Computed values

Formula  System  Theory  Remark  Result
a-Al3O3N  reaction Al-N + HCl → Al-Cl + H-N of one molecule with one Al-N bond, product, typical Al–N bond of 1.89 Å, attacked Al: 2 O, 2 N, leaving N: 4 Al at 95°/105°/127° to the bond  r2SCAN+rVV10  a learned potential made the glass; other bonds change too; the molecule falls apart with no barrier  net charge on the attacked Al by Bader partitioning 2.44 e; q_Bader(leaving N) -1.95 e; Bader charge q of the Cl from the incoming molecule -0.89 e; Bader charge q(H) of the transferred atom 0.33 e
a-Al2SiO5  reaction Al-O + HBr → Al-Br + H-O of one molecule with one Al-O bond, at one 2.09 Å bond picked for a low transition state, with the attacked Al bonded to 5 O, and the leaving O to 1 Si and 2 Al at angles of 92° and 132° to the bond, at the transition state  r2SCAN+rVV10  a learned potential made the glass  net charge on the attacked Al by Bader partitioning 2.50 e; q_Bader(leaving O) -1.56 e; Bader charge q of the Br from the incoming molecule -0.40 e; Bader charge q(H) of the transferred atom 0.34 e
a-Zr2Al2O7  reaction Al-O + H2 → Al-H + H-O of one molecule with one Al-O bond, at the barrier top, for a typical 1.73 Å bond whose attacked Al has 4 O neighbours and whose leaving O has 2 Al and 1 Zr neighbours at 117° and 130° to the bond  r2SCAN+rVV10  a learned potential made the glass; other bonds change too; the attacked bond doesn't fully break  net charge on the attacked Al by Bader partitioning 2.48 e; q_Bader(leaving O) -1.50 e; q_Bader(attacking H of the molecule) -0.59 e; Bader charge q(H) of the transferred atom 0.62 e
a-LaAlO3  reaction Al-O + HF → Al-F + H-O of one molecule with one Al-O bond, at one 1.77 Å bond picked as typical, with the attacked Al bonded to 4 O, and the leaving O to 1 Al and 3 La at angles of 98°, 101° and 139° to the bond, before the molecule comes  r2SCAN+rVV10  a learned potential made the glass  net charge on the attacked Al by Bader partitioning 2.45 e; q_Bader(leaving O) -1.51 e